DFT results

polar orthorhombic hafnium oxide in Pca2$_{1}$, aluminum–scandium defect pair (Al$_\text{Hf}$–Sc$_\text{Hf}$), charge -1, spin 1/2, about C1 symmetry, nucleus: O with 1 Sc at 2.04 Å and 2 Hf at 2.09 to 2.15 Å, 2.81 Å from the atom with the most spin; HSE (remark: this charge is never the stable one; the electron may be partly the host's own); Fermi contact hyperfine coupling a$_{iso}$ of ¹⁷O: -7.65 MHz; uniaxial hyperfine constant b of the oxygen-17 nucleus (A∥ = a + 2b): -5.92 MHz; eQV_zz/h at the ¹⁷O nucleus: 1.58 MHz; electric field gradient asymmetry parameter: 0.51; Voronoi spin population of the atom: 0.033 electrons; s-orbital spin population in the atom's PAW sphere: 0.001 electrons